Compound  Symmetry  Case  Method  Surface energy [J/m²]
LaRu3B2  P6/mmm  (11-21) surface, ending in half a plane of Ru over LaRu2B2  r2SCAN meta-GGA  1.91
Sc2Rb3Cl9(01-12) slab  R-3c, No. 167  terminated by a half layer of Cl over Rb  r²SCAN+rVV10  0.18
RuPr3I3(100) slab  P2_1/m, No. 11  terminated by I over I and Pr  r²SCAN+rVV10  0.30
FeC6H2O4N2·2H2O(010) slab  P-1, No. 2  terminated by H over O, H and O  r²SCAN+rVV10  0.28
MgSrSbF(101) slab  P4/nmm, No. 129  terminated by Sr over MgF  r2SCAN meta-GGA  0.59
Al2Ga4La3(001) slab  C2/m, No. 12  terminated by Ga over La  r2SCAN meta-GGA  1.01
Sn2Tl2S3(100) slab  C2/c, No. 15  terminated by S over TlSn  r²SCAN+rVV10  0.40
AgAuZn2  Fm-3m  (111) surface, ending in half a plane of Ag over Zn  r2SCAN meta-GGA  1.04
AlNbRu2(111) slab  Fm-3m, No. 225  terminated by a half layer of Nb over Ru  r2SCAN meta-GGA  3.33
Sc2Co3Ir  R-3m  (0001) surface, ending in half a plane of Ir over Sc  r2SCAN meta-GGA  2.29
BaMoO4 (barium molybdate)  C2/m, No. 12  (010) facet, terminated by a half layer of O over Ba, Mo (out of MoO2), 2 O (out of MoO2), a half layer of O and Ba2Mo2O4  r2SCAN meta-GGA  0.33
Co3Ge4(100) slab  C2/m, No. 12  terminated by a half layer of Co over Ge  r2SCAN meta-GGA  1.64
V6Cu2O15(011) slab  P-1, No. 2  terminated by 2 O over 2 Cu  r2SCAN meta-GGA  0.41
TaCa2N3(110) slab  Cmc2_1, No. 36  terminated by N over CaTaN  r2SCAN meta-GGA  1.84
MgBa3GeN4(001) slab  Pnna, No. 52  terminated by 3 Ba over 2 N  r2SCAN meta-GGA  0.72
IrY3(010) slab  Pnma, No. 62  terminated by Y over YIr  r2SCAN meta-GGA  1.02
NaAlH4 (sodium alanate)  I4_1/a, No. 88  (001) facet, terminated by 2 H over NaAl  r2SCAN meta-GGA  0.20
Al2La2Ge3(001) slab  C2/m, No. 12  terminated by Ge over Al  r2SCAN meta-GGA  0.87
Nb4ScC4(101) slab  I4/m, No. 87  terminated by Nb over C and Nb  r2SCAN meta-GGA  2.84
Pt7Ni2(10-11) slab  P-31m, No. 162  terminated by NiPt2 over 3 Pt  r2SCAN meta-GGA  2.07
2H-barium manganite(10-10) slab  P6_3/mmc, No. 194  terminated by Ba over O  r²SCAN+U  0.65
Co2B2O5 (cobalt pyroborate)  P-1, No. 2  (10-1) facet, terminated by O over Co  r²SCAN+U  0.69
TbB6 (terbium hexaboride)  Pm-3m, No. 221  (110) facet, terminated by a half layer of TbB2 over 2 B  r2SCAN meta-GGA  1.70
orthorhombic dimolybdenum carbide(111) slab  -  terminated by Mo over Mo, Mo and 2 C  r2SCAN meta-GGA  2.73